PBE+D3(BJ) run on SnPtSe4 [P-3m1], N substituting for Se (next to 3 Pt), 1 in 16 finished: energy of substitution = 3.68 eV